Calculated properties

When the (V_{O} + V_{O}) complex in beta-Ga2O3 (charge +1, spin 1/2, on the O site with 3 Ga at a mean 1.91 Å and the O site with 3 Ga at a mean 1.87 Å, about C1 symmetry, nucleus: Ga with 3 O at 1.87 to 1.91 Å and 1 Ga at 2.56 Å, 2.56 Å from the atom with the most spin) is calculated with DD-PBE0 on HSE06 geometries (remark: this charge is never the stable one), the ⁶⁹Ga quadrupole coupling constant is 28.6 MHz and the N↑ − N↓ in the atom's Voronoi cell is 0.134 electrons.
When SrTiO3 (perovskite, 8 f.u. cell, 4 Ca in place of Sr, 4 Hf in place of Ti) (stress-free P1 structure, one SQS configuration, axes of the pseudocubic cell with a ≤ b ≤ c) is calculated with LDA (remark: the same calculation in PBEsol on the r2SCAN+rVV10 structure missed its lab check), the optical dielectric constant along the a axis is 5.22, the ε^∞_bb is 5.17 and the high-frequency dielectric constant along c is 5.17.
When the gas-phase formation of SiCl4 and HF from SiCl3F and HCl by protonolysis is calculated with transition-state theory with Eckart tunneling on PW6B95-D3(BJ)//ωB97X-D3(BJ) (remark: the same calculation in ωB97M-V missed its lab check on rates), the log10 k at 100 °C (high-pressure limit, k in cm³ molecule⁻¹ s⁻¹) is -37.3, the log10 k at 200 °C (high-pressure limit, k in cm³ molecule⁻¹ s⁻¹) is -32.2, the log10 k at 300 °C (high-pressure limit, k in cm³ molecule⁻¹ s⁻¹) is -28.8 and the log10 k at 400 °C (high-pressure limit, k in cm³ molecule⁻¹ s⁻¹) is -26.4.
We ran harmonic transition-state theory on optB88-vdW//rev-vdW-DF2 on the reaction CH3C(CH2)(CH3)N* → CH3C(CH2)CH3* + N* on Si-terminated Mo3Si(110) precovered with 14.8 N per nm² (A = 1.35 nm²) (remark: the same calculation in rev-vdW-DF2 missed its lab check on clean surfaces' barriers; the surface itself rearranges; the layer rearranges into a lower form than its reference; the layer has a lower arrangement that the search missed; counts from the reactant's rearranged layer; the top may be too high, as its layer is in a higher form than the reactant's; may include a further rebuilding of the surface; no saddle, and the path may rise further) and found that its log10 k_fwd (s⁻¹) at 200 °C is -3.7, its log10 k_fwd (s⁻¹) at 300 °C is -0.6, its log10 k_fwd (s⁻¹) at 400 °C is 1.6 and its 300 °C reverse rate constant per site at unit coverages, log10(k/s⁻¹) is 10.9.
When the dissociation of gaseous VCl3(NiPr2) into VCl3 and NiPr2 is calculated with r²SCAN-D4//ωB97X-D3(BJ) (remark: not checked against measurements), the bond dissociation energy at 0 K is 2.98 eV.
When a Ga atom (bonded to 4 O; 2.99 Å from the defect) at an O vacancy (charge +2; the missing O was bonded to 1 In and 2 Ga; nearest metals Ga at 2.0 Å, In at 2.1 Å, In at 2.8 Å, Ga at 3.0 Å and Ga at 3.1 Å) in a-InGaZnO4 obtained at a quenching rate of 270 K ps⁻¹ is calculated with HSE06 on r²SCAN geometries (remark: such values missed their lab check; a learned potential made the glass; the sign means little, as η is near 1), the C_Q (e²qQ/h) of ⁷¹Ga is 19.2 MHz.
We ran harmonic transition-state theory on optB88-vdW//rev-vdW-DF2 on the bond-breaking step RuF5* → RuF4* + F* on fluorine-precovered ruthenium (0001), 11.8 F nm⁻² (A = 1.02 nm²) (remark: the same calculation in rev-vdW-DF2 missed its lab check on clean surfaces' barriers; the barrier may be too high, as the path starts above the reactants' lowest state; may be too fast, as any rise to the separated fragments isn't counted) and found that its log10 of the probability of reaction per impinging gas molecule at 300 °C, provided the layer does not block it is -10.2.
When an ordered monolayer of the phosphonic acid C8H19O3P (R-PO(OH)2 → RPO3H* + ½ H2, R = octyl) on adsorbate-free Pt(111) surface (4.28 molecules/nm², 2 per cell) is calculated with rev-vdW-DF2 (remark: includes a rearrangement of the surface), the gauche defect count of the molecular tails is 0 per cell, the mean count of surface attachment bonds is 2 per molecule and the average O–Pt bond length (molecule–surface) is 2.20 angstrom.
When Cr_{Ti} in Al3Ti (space group I4/mmm, no. 139) (chemical potentials bounded by the elemental phases or spontaneous vacancy formation, competing compounds not considered) is calculated with PBEsol on r²SCAN geometries (remark: not checked against measurements), the solution energy of Cr under Ti-rich conditions, relative to bulk Cr is 1.22 eV and the solution energy of Cr under Al-rich conditions, relative to bulk Cr is -0.40 eV.
We ran harmonic transition-state theory on RPBE//rev-vdW-DF2 on the reaction Ir(EtCp)(cod)* → Ir(EtCp)* + cod* on Ir(111) precovered with 3.7 CO per nm² (1.61 nm² cell, cod: 1,5-cyclooctadiene) (remark: the barrier may be too high, as the path starts above the reactants' lowest state; a lower path, on which other bonds change too, may exist; DFT didn't follow the whole path; may be too fast, as any rise to the separated fragments isn't counted) and found that its log10 of the probability of reaction per impinging gas molecule at 300 °C, provided the layer does not block it is -34.0.
When the (Cl_{O} + Sr_{Zr}) complex in monoclinic O2Zr (charge -2, spin 1/2, on the O site with 3 Zr at a mean 2.09 Å, about C1 symmetry, nucleus: Zr with 7 O at 2.05 to 2.27 Å, 5.57 Å from the atom with the most spin) is calculated with DD-PBE0 on HSE06 geometries (remark: not checked against measurements), the e²qQ/h (⁹¹Zr) is -26.0 MHz.
When RuH2(PF3)4* → RuH2(PF3)3* + PF3* on Al-terminated RuAl(100) with 4.3 C2H5 nm⁻² preadsorbed (A = 1.61 nm²) is calculated with rev-vdW-DF2 (remark: the barrier may be too high, as the path starts above the reactants' lowest state), the ruthenium-phosphorus distance in the activated complex (bond being broken) is 2.71 angstrom, the rigid-slab imaginary frequency at the first-order saddle point, given as a positive number is 104 1/cm, the net adsorbate charge at the transition state from Bader analysis is -1.04 e and the change in forward activation energy on including zero-point energy is -0.13 eV.
We ran r²SCAN+rVV10 on a free-standing (111) film of 6 cation layers cut from monoclinic (P21/c) ZrO2 (bare, doped with 2 Al for Zr and 1 O vacancy per 49 Å² cell, dopants in the outermost cation layer) (remark: not checked against measurements) and found that its energy to dissolve Al from α-alumina, with the displaced host cations forming monoclinic ZrO2 is 0.685 eV per Al and its dopant-induced shift in the vacuum-level step ΔE_vac (dopant side minus far side) is 0.28 eV.
When an ordered monolayer of the carboxylic acid C13H23F3O2 (R-COOH → RCOO* + H*, R = 12,12,12-trifluorododecyl, H* on a surface anion) on pristine anatase TiO2(101) (3.45 molecules/nm², 2 per cell) is calculated with rev-vdW-DF2 (remark: this kind of calculation missed its lab check; such tilts were far too large), the tail tilt ⟨θ⟩ from the surface normal is 49 deg.
We ran RPBE//rev-vdW-DF2 on Ni(tmeda) adsorbed on Al-terminated Ni2Al3(10-11) (tmeda: tetramethylethylenediamine) (remark: the same calculation in rev-vdW-DF2 missed its lab check) and found that its ΔE_form (ref. Ni(s), CH4(g), NH3(g), H2(g)) is 6.47 eV.
We ran LAK on r²SCAN geometries on an O atom (bonded to 3 In and 1 Zn; 3.09 Å from the defect) at an O vacancy (charge +2; the missing O was bonded to 4 In; nearest metals In at 2.1 Å, In at 2.2 Å, In at 2.5 Å, In at 2.7 Å and In at 3.0 Å) in amorphous In-Ga-Zn oxide (In:Ga:Zn = 10:1:1) (remark: such values missed their lab check; a learned potential made the glass; includes a lasting rearrangement of the glass) and found that its ¹⁷O quadrupolar coupling constant C_Q is 1.16 MHz.
When the band of the Si-H stretch of SiH3 bonded to Si (mixed with the Si-H stretch of SiH3 bonded to C; one mode per cell) at the reacting site after the step Si2H6(g) → SiH3* + SiH3* (at the two atoms of one dimer (bare Si and bare C)) on otherwise H-covered Si(001)-2×1 (2.4 nm² cell) is calculated with PBEsol (remark: the product may have lower forms), the harmonic frequency is 2133 1/cm.
When interstitial hydrogen in a monoclinic HfO2(010) stack between Mo(110) electrodes (host: monoclinic HfO2, distance from electrode surface plane: 7.6 Å at interface 1, defects per unit area: 9.4×10¹³ cm⁻²) is calculated with r2SCAN (remark: one site in one model; only one void was searched; not checked against measurements), the E^f at EF of the metal electrode, vs. H2 molecules is 1.21 eV.
We ran r2SCAN on a near-interfacial O vacancy in the Al2O3/GaAs(001) heterostructure (As-terminated substrate) (2.2 Å from the upper As-terminated (001) face of GaAs, interface 1, into amorphous Al2O3, 4 Al bonded) (remark: one site in one model; a metastable level in HSE06; includes a wider rearrangement of the stack; not converged with the cell's size; the same calculation in HSE06 missed its lab check) and found that its energy of the +1/0 transition level relative to the valence-band edge of GaAs is 0.10 eV.
We ran RPBE on r²SCAN geometries on vacancy-assisted tin migration in AlMo3 (space group Pm-3n, no. 223) (substituting for Mo, as a complex with a vacant Mo site) (remark: the same calculation in r2SCAN missed its lab check; an upper bound) and found that its diffusion activation energy at constant vacancy concentration is 2.28 eV.
We ran RPBE//r²SCAN+rVV10 on a neutral Ga atom on Si's site in clean strained Si(001)-(2×1), ε∥ = −1.5% (surface supercell of 2.29 nm²) (remark: r2SCAN+rVV10 missed its lab check; includes a rearrangement of the surface; may include the trapping of the dopant's carrier) and found that its second-layer (first subsurface layer) segregation energy, referenced to the ninth layer, negative if favourable is -0.42 eV.
When the reaction AlH(N(CH3)2)* → AlH* + N(CH3)2* on Al-terminated NiAl(100) is calculated with r²SCAN+rVV10//rev-vdW-DF2 (remark: the same calculation in rev-vdW-DF2 missed its lab check), the barrier height from the adsorbed reactant to the transition state is 0.86 eV.
When an O atom (bonded to 2 Ga and 1 Zn; 3.16 Å from the defect) at an O vacancy (charge 0; the missing O was bonded to 2 Ga and 1 Zn; nearest metals Zn at 1.5 Å, Ga at 1.8 Å, Ga at 2.1 Å, Zn at 3.1 Å and Zn at 3.3 Å) in amorphous indium gallium zinc oxide with an atomic ratio of In:Ga:Zn = 1:1:2 is calculated with LAK on r²SCAN geometries (remark: such values missed their lab check; a learned potential made the glass; includes a lasting rearrangement of the glass), the ¹⁷O quadrupolar coupling constant C_Q is 4.38 MHz.
We ran ωB97M-V/C-PCM//B3LYP-D4 on hydrolytic Si–N scission by the acid H3O⁺(aq) in a Si(NH2)3-NH2 cluster representing silicon nitride (extra explicit waters: 6, etchant: 1 M, mechanism: associative) (remark: this method missed its lab check) and found that its ΔG of the product complex vs. separated reactants (25 °C) is -147.6 kJ mol⁻¹.
When the product complex of the gas-phase abstraction Ga(CH3)3 + O → Ga(CH2)(CH3)2 + OH (triplet) is calculated with PW6B95-D3(BJ)//ωB97X-D3(BJ) (remark: not checked against measurements), the ΔH(298 K) relative to separated reactants is -158.4 kJ mol⁻¹.
When a normal As-As bond with an extra O atom near the Al2O3/In0.5Ga0.5As(001) interface with As termination (distance from interface 1 1.2 Å, within In0.5Ga0.5As, upper (001) face ending in As and adjoining Al2O3) is calculated with HSE06 (remark: one site in one model; the passivant doesn't stay bonded at the defect), the integrated spin density in charge state -1 is 1 Bohr magnetons, the nearest-neighbor distance of the O atom, to Al, charge state -1 is 1.697 angstrom, the atomic charge of O in the intrinsic atomic orbital basis, charge state -1 is -0.94 e and the largest atomic Hirshfeld spin population, on As, charge state -1 is 0.52 Bohr magnetons.
We ran r2SCAN on a Zn atom (bonded to 4 O at 1.89 to 2.02 Å) (the lower in coupling of 2 such) in amorphous indium gallium zinc oxide with an atomic ratio of In:Ga:Zn = 2:3:1 (quenched, defect-free, sample ID 6) (remark: such values missed their lab check; a learned potential made the glass; the sign means little, as η is near 1) and found that its ⁶⁷Zn quadrupole coupling C_Q (eQV_zz/h) is 14.7 MHz and its electric-field-gradient (EFG) asymmetry η is 0.93.
When gaseous RuOBr2 (name: dibromooxoruthenium) is calculated with binary-encounter-Bethe (BEB) theory on G0W0 levels//ωB97X-D3(BJ) (remark: not checked against measurements; a ground state's spin is unsure), the total ionization cross section at an incident electron energy of 10 eV is 0.0513 Å², the total ionization cross section at an incident electron energy of 12 eV is 0.761 Å², the total ionization cross section at an incident electron energy of 15 eV is 3.01 Å², the total ionization cross section at an incident electron energy of 20 eV is 6.53 Å², the total ionization cross section at an incident electron energy of 30 eV is 11.0 Å² and the total ionization cross section at an incident electron energy of 50 eV is 14.3 Å².
When a surface Cu atom (bonded to 8 Cu, and to O of the adsorbate; 0.1 Å above the adsorbate-free surface's top heavy atom; one of 4 alike) beside intact adsorbed O3 on bare Cu(100) slab (adsorbed at a surface density of 0.99 × 10¹⁴ per cm²) is calculated with r²SCAN+rVV10 (remark: at best metastable, as a reacted form is lower), the smallest bond length d(Cu–Cu) is 2.47 angstrom, the length of the longest copper–copper bond is 2.67 angstrom and the Cu(surface)-O(adsorbate) bond distance is 1.95 angstrom.
We ran r²SCAN+rVV10 on the band of the symmetric Ga-C stretch of CH2 bonded to C and Ga (2 modes per cell) at the reacting site after the step O-H* + GaEt3 → O-GaEt2* + C2H6 on hydroxylated m-HfO2(-111) surface (OH coverage: 2.3 nm⁻² terminal, 2.3 nm⁻² bridging) (simulation cell of 1.3 nm²) (remark: such values missed their lab check in r2SCAN+rVV10; the product may have lower forms; less sure, as it couples to atoms that were held) and found that its lowest harmonic frequency in the band is 498 1/cm, its harmonic wavenumber of the highest mode in the band is 513 1/cm, its harmonic vibrational frequency for an electric field normal to the surface is 498 1/cm and its harmonic IR band position for light polarized parallel to the surface is 504 1/cm.
When the (F_{S} + O_{S}) complex in molybdenite (MoS2) (space group P6_3/mmc, no. 194) (2H polytype, at the measured lattice, charge -1, atom: Mo with 1 O at 2.06 Å, 1 F at 2.14 Å and 4 S at 2.38 to 2.41 Å, 2.1 Å from the defect) is calculated with r2SCAN, the QTAIM atomic charge of Mo in the ground state is 1.45 e and the Bader charge difference Δq of Mo (defective minus pristine crystal) is 0.19 e.
We ran r²SCAN+rVV10 on (001)-oriented tetragonal P4mm PbTiO3 sandwiched between SrO-terminated SrRuO3(001) (bottom) and Al(001) (top), with the electrodes shorted (17 cation planes thick, ending in TiO2, cubic perovskite SrRuO3 and fcc Al strained to fit the film, abrupt single-domain model, polarized away from the top interface, at the interface that the polarization points toward) (remark: not checked against measurements; an electrode reconstructed) and found that its areal number density of film Ti to electrode Sr contacts is 26.6 per nm², its minimum distance between Ti in the film and Sr in the electrode is 3.45 angstrom, its ⟨d⟩ of Ti(film)–Sr(electrode) contacts is 3.45 angstrom, its areal number density of film Pb to electrode Sr contacts is 6.6 per nm², its minimum distance between Pb in the film and Sr in the electrode is 4.00 angstrom and its ⟨d⟩ of Pb(film)–Sr(electrode) contacts is 4.00 angstrom.